Simulation summary

| crystal | case | method | remark | result |
|---|---|---|---|---|
| gas-phase reaction Ge(dmp)2 → Ge(dmp) + dmp | dmp: 3-dimethylaminopropyl | PBE0-D3(BJ) | - | Ge-L bond length in the reactant (L = leaving ligand, bound through C) 2.045 Å; Ge-L bond length in the reactant (L = leaving ligand, bound through N) 2.488 Å; total Wiberg-Mayer bond order to the leaving ligand 1.15; relaxed force constant of the breaking bond 179 N/m; Bader charge of the leaving ligand in the reactant -0.41 e; bond snapping energy (electronic, unrelaxed fragments) 335 kJ mol⁻¹ |
| amorphous In-Ga-Zn oxide (In:Ga:Zn = 1:2:1) | O atom (bonded to 2 Ga and 2 Zn; to 2 Ga and 1 Zn without the defect; 2.35 Å from the defect) at an O vacancy holding one H (charge -1; as H on metal; the missing O was bonded to 3 Ga; nearest metals Ga at 1.4 Å, Zn at 2.0 Å, Ga at 2.3 Å, Zn at 3.0 Å and Ga at 3.2 Å) | HSE06 on r²SCAN geometries | such values missed their lab check; a learned potential made the glass; metals trap two of the electrons, and in HSE06 such forms are almost never as stable as charge +1 | oxygen-17 quadrupolar coupling C_Q -3.97 MHz |
| aqueous cleavage of the Sn-O bond of Sn(OH)3-OSn(OH)2CH3 (a cluster model of a tin-oxo resist) by OH⁻ | 1 M etchant, +3 explicit H2O, hydrolytic cleavage | ωB97M-V/C-PCM//B3LYP-D4 | this method missed its lab check; includes the metal's uptake of water; the metal may hold too few waters; forms with a further bridge, which can be much lower, were left out | Gibbs free energy of the reactant complex relative to the separated reactants at 25 °C -94.8 kJ mol⁻¹; activation free energy ΔG‡ for breaking the Sn-O bond at 25 °C (referenced to infinitely separated reactants) -69.0 kJ mol⁻¹; Gibbs energy ΔG of the post-reactive complex relative to the reactants at infinite separation (25 °C) -75.6 kJ mol⁻¹ |
| platinum (111) surface, bare before adsorption, with 7.5 × 10¹⁴ Br atoms/cm² adsorbed | reaction Br(g) → Br(surface), lateral cell area of 0.80 nm² | RPBE//r²SCAN+rVV10 | r2SCAN+rVV10 missed its lab check; a rebuilt layer, which a real surface needn't reach; r2SCAN+rVV10's magnetism here may be an artefact | average reaction energy from zero to this coverage -1.86 eV |
| polar orthorhombic (Pca21) HfO2 with Sr on 6.25% of the cation sites and compensating vacancies on 3.12% of the O sites | (001) film at 0% biaxial strain, one quasi-random Hf30Sr2O62 cell | r²SCAN+rVV10 | not checked against measurements | direction-averaged clamped-strain static permittivity 21.2; film k value (static, out-of-plane, fixed strain) 22.5; mean optical dielectric constant 4.62; static k value along the long a-axis at fixed strain 19.5; κ along b (static, fixed strain) 21.6; ε_33^S (static, polar axis c) 22.5 |
| Al/Ir-terminated IrAl(110) with adsorbed H₂O | - | rev-vdW-DF2 | - | nearest-neighbour O_ads–Al_surf distance 2.05 Å; O–H bond length in the adsorbate 0.98 Å |
| Ru(0001) (clean surface) | reaction [C3H7O]* + HfCl4 → Cl* + [C3H7O]HfCl3 at a full inhibitor layer of isopropanol (bound by iPrOH → C3H7O* + ½ H2; 3.8 per nm²), A = 1.57 nm², P = 10 Pa | transition-state theory on rev-vdW-DF2//r²SCAN+rVV10 | not checked against measurements; from a constrained structure, not a true saddle; the separated products may be too high; the top may be a constrained point on the way into the layer; with estimated vibrations | log10 of the net rate per site in s⁻¹ at 150 °C, for this reaction in the absence of competing ones -5.8; log10 of the net rate per site in s⁻¹ at 250 °C, for this reaction in the absence of competing ones -4.8; log10 of the net rate per site in s⁻¹ at 350 °C, for this reaction in the absence of competing ones -4.1 |
| gaseous Mo(NMe2)4 | name: tetrakis(dimethylamido)molybdenum | ωB97X-D3(BJ) | - | molybdenum–nitrogen distance (centre to ligand) 1.931 Å; N-Mo-N bond angle (min.) 108 °; ∠(N–Mo–N)_max 110 ° |